{"formula": "amorphous Ga-Zn mixed oxide with a molar Ga-to-Zn ratio of 1:5", "case": "O atom (bonded to 1 Ga and 3 Zn; 2.94 Å from the defect) at an O vacancy (charge +2; the missing O was bonded to 1 Ga and 3 Zn; nearest metals Zn at 2.2 Å, Zn at 2.4 Å, Zn at 2.8 Å, Ga at 2.9 Å and Ga at 3.1 Å)", "xc": "r²SCAN", "remark": "such values missed their lab check; a learned potential made the glass; includes a lasting rearrangement of the glass", "quadrupole coupling C_Q of ¹⁷O [MHz]": 2.08, "field-gradient asymmetry η": 0.71}
{"formula": "amorphous In-Ga oxide (In:Ga = 1:1)", "case": "O atom (bonded to 2 In and 2 Ga; 3.39 Å from the defect) at an O vacancy (charge +2; the missing O was bonded to 3 In and 1 Ga; nearest metals In at 2.4 Å, In at 2.5 Å, Ga at 2.7 Å, In at 2.7 Å and Ga at 3.2 Å)", "xc": "HSE06 on r²SCAN geometries", "remark": "such values missed their lab check; a learned potential made the glass; the structure isn't a minimum in HSE06; the sign means little, as η is near 1", "quadrupole coupling C_Q of ¹⁷O [MHz]": 3.32}
{"formula": "amorphous Ga-Zn mixed oxide with a molar Ga-to-Zn ratio of 1:1", "case": "O atom (bonded to 2 Ga and 1 Zn at 1.84 to 1.98 Å), pristine, quenched model 7", "xc": "r²SCAN with semicore states", "remark": "such values missed their lab check; a learned potential made the glass", "quadrupole coupling C_Q of ¹⁷O [MHz]": 4.86}
{"formula": "amorphous Ga-Zn mixed oxide with a molar Ga-to-Zn ratio of 2:1", "case": "O atom (bonded to 2 Ga and 1 Zn at 1.84 to 1.96 Å), pristine, quenched model 5", "xc": "LAK on r²SCAN geometries", "remark": "such values missed their lab check; a learned potential made the glass", "quadrupole coupling C_Q of ¹⁷O [MHz]": 4.86}
{"formula": "non-crystalline In–Ga–Zn oxide with [In]:[Ga]:[Zn] = 2:1:3", "case": "O atom (bonded to 2 In and 1 Ga; 2.96 Å from the defect) at interstitial H (charge -1; as H on metal; nearest metals Zn at 1.7 Å, In at 1.9 Å, Zn at 2.9 Å, Zn at 3.4 Å and Ga at 3.5 Å)", "xc": "LAK on r²SCAN geometries", "remark": "such values missed their lab check; a learned potential made the glass; usually not the lowest form at this charge; includes a lasting rearrangement of the glass", "quadrupole coupling C_Q of ¹⁷O [MHz]": 4.15}
{"formula": "amorphous In-Zn mixed oxide with a molar In-to-Zn ratio of 1:2", "case": "O atom (bonded to 2 In and 2 Zn at 1.89 to 2.13 Å), pristine, quenched model 7", "xc": "r²SCAN with semicore states", "remark": "such values missed their lab check; a learned potential made the glass", "quadrupole coupling C_Q of ¹⁷O [MHz]": 2.37}
{"formula": "amorphous In-Ga-Zn oxide (In:Ga:Zn = 1:2:1)", "case": "O atom (bonded to 2 Ga and 1 Zn at 1.89 to 1.98 Å), defect-free, quenched sample 8", "xc": "LAK on r²SCAN geometries", "remark": "such values missed their lab check; a learned potential made the glass", "quadrupole coupling C_Q of ¹⁷O [MHz]": 3.77}
{"formula": "non-crystalline In–Ga–Zn oxide with [In]:[Ga]:[Zn] = 1:4:1", "case": "O atom (bonded to 2 In, 1 Ga and 1 Zn at 2.04 to 2.33 Å), pristine, quenched model 7", "xc": "r²SCAN with semicore states", "remark": "such values missed their lab check; a learned potential made the glass", "quadrupole coupling C_Q of ¹⁷O [MHz]": 3.19}
{"formula": "non-crystalline In–Ga–Zn oxide with [In]:[Ga]:[Zn] = 3:1:1", "case": "O atom (bonded to 3 In and 1 Zn at 1.94 to 2.33 Å), pristine, quenched model 8", "xc": "r²SCAN with semicore states", "remark": "such values missed their lab check; a learned potential made the glass", "quadrupole coupling C_Q of ¹⁷O [MHz]": 3.65}
{"formula": "non-crystalline InGaZnO4 formed by cooling at 3 kelvin per picosecond", "case": "O atom (bonded to 2 In, 1 Ga and 1 Zn; 3.72 Å from the defect) at interstitial H (charge +1; as a hydroxyl; nearest metals Ga at 2.4 Å, Zn at 2.5 Å, In at 2.9 Å, Zn at 3.0 Å and Ga at 3.3 Å)", "xc": "LAK on r²SCAN geometries", "remark": "such values missed their lab check; a learned potential made the glass", "quadrupole coupling C_Q of ¹⁷O [MHz]": -1.51}
{"formula": "amorphous In-Ga mixed oxide with a molar In-to-Ga ratio of 2:1", "case": "O atom (bonded to 4 In; 3.07 Å from the defect) at interstitial H (charge -1; as H on metal; nearest metals In at 2.0 Å, In at 2.0 Å, Ga at 3.0 Å, Ga at 3.2 Å and In at 3.5 Å)", "xc": "LAK on r²SCAN geometries", "remark": "such values missed their lab check; a learned potential made the glass; usually not the lowest form at this charge; includes a lasting rearrangement of the glass", "quadrupole coupling C_Q of ¹⁷O [MHz]": 1.92}
{"formula": "amorphous In-Ga-Zn oxide (In:Ga:Zn = 1:1:2)", "case": "O atom (bonded to 1 In, 1 Ga and 1 Zn; 2.98 Å from the defect) at interstitial H (charge -1; as a hydroxyl; nearest metals Ga at 2.3 Å, Ga at 2.4 Å, In at 2.8 Å, In at 2.8 Å and Zn at 2.9 Å)", "xc": "r²SCAN", "remark": "such values missed their lab check; a learned potential made the glass; it may ionize in a larger cell; metals trap two of the electrons, and in HSE06 such forms are almost never as stable as charge +1; includes a lasting rearrangement of the glass; the sign means little, as η is near 1", "quadrupole coupling C_Q of ¹⁷O [MHz]": 4.53, "field-gradient asymmetry η": 0.96}
{"formula": "amorphous In-Zn oxide (In:Zn = 2:1)", "case": "O atom (bonded to 3 In and 1 Zn; 2.82 Å from the defect) at an O vacancy holding two H (charge 0; as two H on metals; the missing O was bonded to 4 In; nearest metals In at 1.7 Å, In at 2.4 Å, In at 2.4 Å, In at 2.8 Å and Zn at 3.7 Å)", "xc": "r²SCAN", "remark": "such values missed their lab check; a learned potential made the glass; includes a lasting rearrangement of the glass; the sign means little, as η is near 1", "quadrupole coupling C_Q of ¹⁷O [MHz]": 2.20, "field-gradient asymmetry η": 0.94}
{"formula": "amorphous Ga-Zn mixed oxide with a molar Ga-to-Zn ratio of 1:2", "case": "O atom (bonded to 1 Ga and 2 Zn; 3.43 Å from the defect) at an O vacancy with one H 2.1 Å away (charge +1; as H on metal; the missing O was bonded to 3 Ga; the metals nearest to the vacant site are Ga at 1.9 Å, Ga at 2.2 Å, Ga at 2.4 Å, Zn at 2.6 Å and Zn at 2.7 Å)", "xc": "LAK on r²SCAN geometries", "remark": "such values missed their lab check; a learned potential made the glass", "quadrupole coupling C_Q of ¹⁷O [MHz]": 5.26}
{"formula": "amorphous In-Ga mixed oxide with a molar In-to-Ga ratio of 3:1", "case": "O atom (bonded to 3 In and 1 Ga at 1.87 to 2.17 Å), pristine, quenched model 5", "xc": "LAK on r²SCAN geometries", "remark": "such values missed their lab check; a learned potential made the glass", "quadrupole coupling C_Q of ¹⁷O [MHz]": 1.91}
{"formula": "amorphous In-Zn oxide (In:Zn = 1:3)", "case": "O atom (bonded to 1 In and 3 Zn; 2.78 Å from the defect) at interstitial H (charge +1; as a hydroxyl; nearest metals Zn at 2.4 Å, Zn at 2.5 Å, In at 2.6 Å, In at 2.9 Å and Zn at 2.9 Å)", "xc": "r²SCAN", "remark": "such values missed their lab check; a learned potential made the glass; includes a lasting rearrangement of the glass", "quadrupole coupling C_Q of ¹⁷O [MHz]": 2.45, "field-gradient asymmetry η": 0.29}
{"formula": "amorphous In-Ga mixed oxide with a molar In-to-Ga ratio of 1:5", "case": "O atom (bonded to 1 In and 2 Ga; 2.84 Å from the defect) at an O vacancy holding two H (charge 0; as two H on metals; the missing O was bonded to 3 Ga; nearest metals Ga at 1.9 Å, Ga at 2.0 Å, Ga at 2.1 Å, Ga at 3.7 Å and Ga at 3.9 Å)", "xc": "r²SCAN", "remark": "such values missed their lab check; a learned potential made the glass", "quadrupole coupling C_Q of ¹⁷O [MHz]": 5.48, "field-gradient asymmetry η": 0.68}
{"formula": "amorphous In2O3", "case": "O atom (bonded to 3 In; 3.34 Å from the defect) at an O vacancy (charge +2; the missing O was bonded to 4 In; nearest metals In at 2.1 Å, In at 2.3 Å, In at 2.6 Å, In at 2.7 Å and In at 3.3 Å)", "xc": "HSE06 on r²SCAN geometries", "remark": "such values missed their lab check; a learned potential made the glass", "quadrupole coupling C_Q of ¹⁷O [MHz]": 4.35}
{"formula": "non-crystalline In–Ga–Zn oxide with [In]:[Ga]:[Zn] = 3:2:1", "case": "O atom (bonded to 3 In; 3.43 Å from the defect) at an O vacancy (charge +2; the missing O was bonded to 1 In, 2 Ga and 1 Zn; nearest metals In at 2.3 Å, Zn at 2.4 Å, Ga at 2.6 Å, Ga at 2.7 Å and Ga at 3.1 Å)", "xc": "HSE06 on r²SCAN geometries", "remark": "such values missed their lab check; a learned potential made the glass", "quadrupole coupling C_Q of ¹⁷O [MHz]": 5.60}
{"formula": "amorphous In-Ga mixed oxide with a molar In-to-Ga ratio of 1:2", "case": "O atom (bonded to 1 In and 1 Ga; to 1 In and 2 Ga without the defect; 3.61 Å from the defect) at an O vacancy (charge +2; the missing O was bonded to 1 In and 2 Ga; nearest metals Ga at 2.1 Å, Ga at 2.2 Å, In at 2.9 Å, In at 3.3 Å and Ga at 3.4 Å)", "xc": "r²SCAN", "remark": "such values missed their lab check; a learned potential made the glass", "quadrupole coupling C_Q of ¹⁷O [MHz]": 4.91, "field-gradient asymmetry η": 0.56}
{"formula": "non-crystalline In–Ga–Zn oxide with [In]:[Ga]:[Zn] = 5:1:3", "case": "O atom (bonded to 2 In and 2 Zn; 2.99 Å from the defect) at an O vacancy with one H 3.0 Å away (charge -1; as H on metal; the missing O was bonded to 1 Ga and 2 Zn; the metals nearest to the vacant site are Ga at 1.6 Å, Zn at 1.7 Å, Zn at 2.0 Å, Zn at 3.0 Å and Zn at 3.2 Å)", "xc": "r²SCAN", "remark": "such values missed their lab check; a learned potential made the glass; it may ionize in a larger cell; metals trap two of the electrons, and in HSE06 such forms are almost never as stable as charge +1", "quadrupole coupling C_Q of ¹⁷O [MHz]": 1.53, "field-gradient asymmetry η": 0.74}
{"formula": "amorphous In-Ga-Zn oxide (In:Ga:Zn = 2:3:1)", "case": "O atom (bonded to 3 Ga; 2.56 Å from the defect) at an O vacancy (charge 0; the missing O was bonded to 1 In and 2 Ga; nearest metals Ga at 1.6 Å, In at 1.7 Å, Ga at 2.8 Å, Ga at 3.2 Å and Ga at 3.6 Å)", "xc": "r²SCAN", "remark": "such values missed their lab check; a learned potential made the glass; includes a lasting rearrangement of the glass", "quadrupole coupling C_Q of ¹⁷O [MHz]": 3.44, "field-gradient asymmetry η": 0.74}
{"formula": "non-crystalline In–Ga–Zn oxide with [In]:[Ga]:[Zn] = 4:1:1", "case": "O atom (bonded to 4 In; 3.63 Å from the defect) at interstitial H (charge +1; as a hydroxyl; nearest metals In at 2.7 Å, Zn at 2.7 Å, Zn at 2.8 Å, In at 2.8 Å and In at 2.9 Å)", "xc": "r²SCAN", "remark": "such values missed their lab check; a learned potential made the glass", "quadrupole coupling C_Q of ¹⁷O [MHz]": 1.56, "field-gradient asymmetry η": 0.89}
{"formula": "amorphous Ga-Zn mixed oxide with a molar Ga-to-Zn ratio of 5:1", "case": "O atom (bonded to 3 Ga; 2.92 Å from the defect) at an O vacancy with one H 3.9 Å away (charge +1; as H on metal; the missing O was bonded to 3 Ga; the metals nearest to the vacant site are Ga at 1.8 Å, Ga at 2.1 Å, Ga at 2.4 Å, Ga at 2.9 Å and Ga at 3.2 Å)", "xc": "r²SCAN", "remark": "such values missed their lab check; a learned potential made the glass", "quadrupole coupling C_Q of ¹⁷O [MHz]": 6.54, "field-gradient asymmetry η": 0.45}